Within ωB97M-V//ωB97X-D3(BJ), the gas-phase dissociative ionization e⁻ + GaMe2(OH2) → GaMe(OH2)⁺ + CH3 + 2 e⁻ (remark: not checked against measurements) is found to have a thermochemical threshold at 0 K of 8.44 eV.
Within ωB97M-V//ωB97X-D3(BJ), the gas-phase dissociative electron attachment e⁻ + InMe2(OAc) → InMe2⁻ + OAc (remark: not checked against measurements) is found to have a thermochemical threshold at 0 K of 3.43 eV.